Calculated properties

| Formula | Functional | Energy relative to the starting structure [eV] |
|---|---|---|
| Si: the Si(001) surface with 1 Br, 1 P and 1 Si added, structure 245e0c | PBEsol | -0.35 |